Simulation summary

HSE06 run on trigonal Ba3Sc2ZrO9 (P-3m1, #164), (11-20) biaxial strain, ε = +1.5% finished: theoretical band gap = 0.00 eV
GGA-PBEsol run on Sc2SbTe (P4/mmm) finished: D(E) averaged from about 0.2 eV below to about 0.2 eV above EF = 0.479 states/eV per atom, mean Fermi velocity ⟨vF⟩ = 5.502 10⁵ m/s, Hill shear modulus = 39.36 GPa, Young's modulus (Voigt–Reuss–Hill average) = 99.91 GPa, directionally averaged bare plasma frequency = 4.155 eV, bare in-plane plasma frequency ωp,ab = 4.115 eV
HSE06 run on monoclinic KTlS5 (Cm, #8), in the RbTlS5 lattice finished: theoretical band gap = 2.38 eV
r²SCAN run on ScTi (P-6m2), 3 + 3 superlattice finished: D(E) averaged from about 0.4 eV below to about 0.4 eV above EF = 1.055 states/eV per atom, spin polarisation of the electronic states near the Fermi level = -4.96 %, maximum atom-resolved spin moment = 0.563 μB